[r2SCAN+rVV10] rutile-based superlattice of TiO2 and SnO2 layered parallel to the (110) plane, 2 and 2 cation planes in turn, stress-free, space group P-1 (remark: not checked against measurements): share of O in the valence band edge = 0.99, share of Ti in the conduction band edge = 0.50, share of Sn in the conduction band edge = 0.26, share of O in the conduction band edge = 0.24
[r2SCAN+rVV10] rutile TiO2 with 1 Mg for Ti and 1 interstitial Mg in 16 formula units, lowest arrangement found, stress-free, space group Cm (remark: not checked against measurements; the rutile cell can't hold a distortion that may lower it): share of O in the valence band edge = 0.98, share of Ti in the conduction band edge = 0.94, share of O in the conduction band edge = 0.06
[r2SCAN+rVV10] perovskite-type SrTiO3 in which magnesium replaces 1 of the strontium atoms in 8 formula units, stress-free, space group Amm2 (remark: not checked against measurements): share of O in the valence band edge = 0.98, share of Ti in the conduction band edge = 0.92, share of O in the conduction band edge = 0.06
[r2SCAN+rVV10] rutile TiO2 with 1 Al for Ti and 1 Ta for Ti in 8 formula units, lowest arrangement found, (101) film clamped to the lattice of SnO2, space group P1 (remark: not checked against measurements; for one orientation of the dopants): share of O in the valence band edge = 0.96, share of Ti in the conduction band edge = 0.91, share of Ta in the conduction band edge = 0.05
[r2SCAN+rVV10] Ruddlesden-Popper phase Ca3Zr2O7, (001) film at 0% biaxial strain, space group Cmc21 (remark: not checked against measurements): share of O in the valence band edge = 0.95, share of Zr in the conduction band edge = 0.81, share of Ca in the conduction band edge = 0.12, share of O in the conduction band edge = 0.07
[r2SCAN+rVV10] B-substituted anatase TiO2 with 2 B on the Ti sublattice and 1 vacancy on the O sublattice per 12 f.u., lowest arrangement found, stress-free, space group P1 (remark: not checked against measurements): share of O in the valence band edge = 0.95, share of Ti in the valence band edge = 0.05, share of Ti in the conduction band edge = 0.93, share of O in the conduction band edge = 0.06
[r2SCAN+rVV10] perovskite-phase SrTiO3 with Al occupying 1 of the Ti sites and F occupying 1 of the O sites in 8 formula units, lowest arrangement found, stress-free, space group P1 (remark: not checked against measurements; its symmetry isn't settled): share of O in the valence band edge = 0.98, share of Ti in the conduction band edge = 0.96
[r2SCAN+rVV10] perovskite-type SrTiO3 in which barium replaces 1 of the strontium atoms in 4 formula units, (111) film at 0% biaxial strain, space group Pm (remark: not checked against measurements; for one orientation of the dopants): share of O in the valence band edge = 0.99, share of Ti in the conduction band edge = 0.93, share of O in the conduction band edge = 0.05
[r2SCAN+rVV10] TiO2 in the rutile structure, (100) film at +1% biaxial strain, space group C2/m (remark: not checked against measurements; its symmetry isn't settled): share of O in the valence band edge = 0.97, share of Ti in the conduction band edge = 0.96
[r2SCAN+rVV10] perovskite SrTiO3 with 2 Ta for Ti and 1 Sr vacancy in 4 formula units, lowest arrangement found, stress-free, space group C2 (remark: not checked against measurements; its symmetry isn't settled): share of O in the valence band edge = 0.98, share of Ti in the conduction band edge = 0.64, share of Ta in the conduction band edge = 0.29
[r2SCAN+rVV10] rutile TiO2 with 1 Al for Ti and 1 interstitial Li in 8 formula units, lowest arrangement found, stress-free, space group P1 (remark: not checked against measurements): share of O in the valence band edge = 0.97, share of Ti in the conduction band edge = 0.92, share of O in the conduction band edge = 0.08
[r2SCAN+rVV10] perovskite-phase CaTiO3 with Y occupying 2 of the Ca sites and Al occupying 2 of the Ti sites in 8 formula units, one quasi-random cell, stress-free, space group P1 (remark: not checked against measurements): share of O in the valence band edge = 0.93, share of Ti in the conduction band edge = 0.94
[r2SCAN+rVV10] (Y, H) co-doped rutile TiO2 (2 Ti-site Y and 2 interstitial H in 8 f.u.), lowest arrangement found, stress-free, space group Ima2 (remark: not checked against measurements): share of O in the valence band edge = 0.98, share of Ti in the conduction band edge = 0.89, share of O in the conduction band edge = 0.08
[r2SCAN+rVV10] (La, Cl) co-doped rutile TiO2 with 2 La replacing Ti and 2 Cl replacing O in 8 formula units, lowest arrangement found, stress-free, space group P1 (remark: not checked against measurements; the rutile cell is probably only metastable; the rutile cell is partly reconstructed): share of O in the valence band edge = 0.91, share of Ti in the conduction band edge = 0.87, share of O in the conduction band edge = 0.11
[r2SCAN+rVV10] anatase TiO2 supercell of 8 formula units containing 1 substitutional Be (Ti site) and 1 interstitial Be, lowest arrangement found, stress-free, space group P1 (remark: not checked against measurements): share of O in the valence band edge = 0.95, share of Ti in the valence band edge = 0.05, share of Ti in the conduction band edge = 0.98
[r2SCAN+rVV10] perovskite-type CaTiO3 in which hafnium replaces 3 of the titanium atoms in 8 formula units, one quasi-random cell, stress-free, space group P1 (remark: not checked against measurements): share of O in the valence band edge = 0.94, share of Ti in the conduction band edge = 0.93, share of O in the conduction band edge = 0.06
[r2SCAN+rVV10] Si-substituted anatase TiO2 (1 Si on Ti sites per 8 formula units), (101) film at -2% biaxial strain, space group Cm (remark: not checked against measurements): share of O in the valence band edge = 0.95, share of Ti in the valence band edge = 0.05, share of Ti in the conduction band edge = 0.97
[r2SCAN+rVV10] (Al, H) co-doped rutile TiO2 (1 Ti-site Al and 1 interstitial H in 8 f.u.), lowest arrangement found, (001) film at 0% biaxial strain, space group P1 (remark: not checked against measurements): share of O in the valence band edge = 0.97, share of Ti in the conduction band edge = 0.94, share of O in the conduction band edge = 0.06
[r2SCAN+rVV10] perovskite-type BaZrO3 in which calcium replaces 1 of the barium atoms in 8 formula units, stress-free, space group Pm (remark: not checked against measurements): share of O in the valence band edge = 0.99, share of Zr in the conduction band edge = 0.87, share of O in the conduction band edge = 0.06, share of Ba in the conduction band edge = 0.05
[r2SCAN+rVV10] a (110) superlattice of rutile TiO2 and HfO2, 2 and 2 cation planes in turn, stress-free, space group P-1 (remark: not checked against measurements): share of O in the valence band edge = 0.99, share of Ti in the conduction band edge = 0.91, share of O in the conduction band edge = 0.07
[r2SCAN+rVV10] TiO2 in the rutile structure, (100) film strained 25% of the way to the lattice of SnO2, space group Pnn2 (remark: not checked against measurements): share of O in the valence band edge = 0.98, share of Ti in the conduction band edge = 0.96
[r2SCAN+rVV10] perovskite BaZrO3 with 4 Ca for Ba in 8 formula units, one quasi-random cell, stress-free, space group Pm (remark: not checked against measurements): share of O in the valence band edge = 0.95, share of Zr in the conduction band edge = 0.84, share of O in the conduction band edge = 0.06, share of Ca in the conduction band edge = 0.05
[r2SCAN+rVV10] perovskite polymorph of BaTiO3, (111) film at +2% biaxial strain, space group Cm (remark: not checked against measurements): share of O in the valence band edge = 0.99, share of Ti in the conduction band edge = 0.86, share of O in the conduction band edge = 0.12
[r2SCAN+rVV10] anatase TiO2 with 4 interstitial H and 1 Ti vacancy in 16 formula units, lowest arrangement found, stress-free, space group P-4 (remark: not checked against measurements): share of O in the valence band edge = 0.96, share of Ti in the conduction band edge = 0.97
[r2SCAN+rVV10] Ruddlesden-Popper phase Sr2HfO4, stress-free, space group P42/ncm (remark: not checked against measurements): share of O in the valence band edge = 0.93, share of Sr in the valence band edge = 0.05, share of Hf in the conduction band edge = 0.81, share of Sr in the conduction band edge = 0.15
[r2SCAN+rVV10] perovskite polymorph of SrTiO3, (110) film clamped to the lattice of SrRuO3, space group Cc (remark: not checked against measurements; its symmetry isn't settled): share of O in the valence band edge = 0.98, share of Ti in the conduction band edge = 0.93
[r2SCAN+rVV10] Ruddlesden-Popper phase Ba3Hf2O7, (001) film at 0% biaxial strain, space group I4/mmm (remark: not checked against measurements): share of O in the valence band edge = 0.99, share of Hf in the conduction band edge = 0.64, share of Ba in the conduction band edge = 0.29, share of O in the conduction band edge = 0.06
[r2SCAN+rVV10] perovskite-type BaTiO3 in which silicon replaces 1 of the titanium atoms in 8 formula units, stress-free, space group Cm (remark: not checked against measurements; functionals give different space groups): share of O in the valence band edge = 0.99, share of Ti in the conduction band edge = 0.95
[r2SCAN+rVV10] perovskite SrTiO3:Y,Ta (1 Y_Ti + 1 Ta_Ti per 8 f.u.), lowest arrangement found, stress-free, space group P1 (remark: not checked against measurements): share of O in the valence band edge = 0.96, share of Ti in the conduction band edge = 0.80, share of Ta in the conduction band edge = 0.12, share of O in the conduction band edge = 0.06
[r2SCAN+rVV10] Lu-substituted anatase TiO2 with 2 Lu on the Ti sublattice and 1 vacancy on the O sublattice per 8 f.u., lowest arrangement found, stress-free, space group P1 (remark: not checked against measurements; the anatase cell is probably only metastable; the anatase cell is partly reconstructed; 4f levels left out): share of O in the valence band edge = 0.90, share of Ti in the valence band edge = 0.07, share of Ti in the conduction band edge = 0.94, share of O in the conduction band edge = 0.05
[r2SCAN+rVV10] perovskite polymorph of KTaO3, (001) film at +3% biaxial strain, space group Amm2 (remark: not checked against measurements): share of O in the valence band edge = 1, share of Ta in the conduction band edge = 0.89, share of O in the conduction band edge = 0.09
[r2SCAN+rVV10] (In, H) co-doped rutile TiO2 (1 Ti-site In and 1 interstitial H in 8 f.u.), lowest arrangement found, stress-free, space group P1 (remark: not checked against measurements): share of O in the valence band edge = 0.98, share of Ti in the conduction band edge = 0.95, share of O in the conduction band edge = 0.05